[r²SCAN] BaIrSi (space group P213): spectral width of the hyperbolic region = 0.00 eV, chroma in the L*a*b* color space = 4, CIE L* = 75, a* (+ red, − green) = -4, b* value = 1, minimum ħω_p over polarizations = 2.91 eV
[r²SCAN] FeSi-type rhenium monosilicide: spectral width of the hyperbolic region = 0.00 eV, chroma in the L*a*b* color space = 2, CIE L* = 73, a* (+ red, − green) = -2, b* value = -1, solar absorptance of a flat surface = 50 %
[r²SCAN] NaPdSn (space group Pnma, no. 62): spectral width of the hyperbolic region = 0.00 eV, chroma in the L*a*b* color space = 5, CIE L* = 82, a* (+ red, − green) = 2, b* value = 4, minimum ħω_p over polarizations = 3.48 eV
[r²SCAN] MgTe3 (space group Im-3m): spectral width of the hyperbolic region = 0.00 eV, chroma in the L*a*b* color space = 40, CIE L* = 93, a* (+ red, − green) = -4, b* value = 40, minimum ħω_p over polarizations = 8.06 eV
[r²SCAN] ThOCl (space group P4/nmm, no. 129): spectral width of the hyperbolic region = 0.49 eV, chroma in the L*a*b* color space = 17, CIE L* = 52, a* (+ red, − green) = 0.00, b* value = 17, minimum ħω_p over polarizations = 0.72 eV
[r²SCAN] NaMo6Se8 (space group R-3): spectral width of the hyperbolic region = 0.00 eV, chroma in the L*a*b* color space = 4, CIE L* = 69, a* (+ red, − green) = -3, b* value = 3, minimum ħω_p over polarizations = 1.10 eV
[r²SCAN] WNiP₂ (space group P6₃/mmc, no. 194): spectral width of the hyperbolic region = 0.00 eV, chroma in the L*a*b* color space = 3, CIE L* = 74, a* (+ red, − green) = 1, b* value = -3, minimum ħω_p over polarizations = 3.41 eV
[r2SCAN+rVV10] Ti₂GaN MAX phase: spectral width of the hyperbolic region = 0.00 eV, chroma in the L*a*b* color space = 4, CIE L* = 79, a* (+ red, − green) = -4, b* value = 1, minimum ħω_p over polarizations = 3.63 eV
[r²SCAN] CaMg₄Pd (space group Cmcm, no. 63): spectral width of the hyperbolic region = 0.00 eV, chroma in the L*a*b* color space = 1, CIE L* = 91, a* (+ red, − green) = 0.00, b* value = 1, minimum ħω_p over polarizations = 4.73 eV
[r²SCAN] BaMg2Pd (space group Cmcm): spectral width of the hyperbolic region = 0.00 eV, chroma in the L*a*b* color space = 8, CIE L* = 80, a* (+ red, − green) = 0.00, b* value = 8, minimum ħω_p over polarizations = 2.92 eV
[r2SCAN+rVV10] ThSb2 (space group P4/nmm): spectral width of the hyperbolic region = 0.00 eV, chroma in the L*a*b* color space = 5, CIE L* = 73, a* (+ red, − green) = 0.00, b* value = -5, minimum ħω_p over polarizations = 2.77 eV
[r²SCAN] ordered Ba₀.₅Sr₀.₅Ge₃ (space group P6̄m2, no. 187): spectral width of the hyperbolic region = 1.42 eV, chroma in the L*a*b* color space = 2, CIE L* = 78, a* (+ red, − green) = -1, b* value = -2, minimum ħω_p over polarizations = 2.50 eV
[r²SCAN] Li₂AuBi (space group Fm3̄m, no. 225): spectral width of the hyperbolic region = 0.00 eV, chroma in the L*a*b* color space = 1, CIE L* = 91, a* (+ red, − green) = -1, b* value = 1, minimum ħω_p over polarizations = 7.18 eV
[r2SCAN+rVV10] bismuth antimonide (BiSb) (space group R3̄m, no. 166): spectral width of the hyperbolic region = 0.00 eV, chroma in the L*a*b* color space = 3, CIE L* = 90, a* (+ red, − green) = -3, b* value = -2, minimum ħω_p over polarizations = 2.02 eV
[r²SCAN] GeNbS4 (space group Pm): spectral width of the hyperbolic region = 0.59 eV, chroma in the L*a*b* color space = 4, CIE L* = 47, a* (+ red, − green) = 2, b* value = -3, minimum ħω_p over polarizations = 0.05 eV
[r²SCAN] ScZrSi₄ (space group Amm2, no. 38): spectral width of the hyperbolic region = 0.00 eV, chroma in the L*a*b* color space = 4, CIE L* = 79, a* (+ red, − green) = 0.00, b* value = 4, minimum ħω_p over polarizations = 2.81 eV